When AsBaClSr (R3m, rhombohedral) is calculated with r2SCAN+rVV10, the conduction-band density-of-states effective mass is 1.1 m_e, the effective density of states at the conduction band edge at 300 K is 3e+19 cm⁻³, the ΔE to next CB is 2.06 eV, the hole effective mass is 3.1 m_e, the m_h* (DOS) is 7.0 m_e and the effective valence band density of states (300 K) is 4.7e+20 cm⁻³.

When KGdTa2O7 (P4/mmm) is calculated with r²SCAN, the conduction-band density-of-states effective mass is 1.3 m_e, the effective density of states at the conduction band edge at 300 K is 3.6e+19 cm⁻³, the energy distance to the next-lowest conduction band with the same spin orientation is 0.08 eV, the hole effective mass is 2.8 m_e, the m_h* (DOS) is 5.8 m_e and the effective valence band density of states (300 K) is 3.5e+20 cm⁻³.